DFT results

intermetallic Fe2Rh3Cu in P4/mmm, No. 123 by DFT (r2SCAN) → real part of the dielectric function at 633 nm 0.02, ε″(633 nm) 33
LaCuIn5 in P4/mmm by DFT (r2SCAN) → real part of the dielectric function at 633 nm -18, ε″(633 nm) 23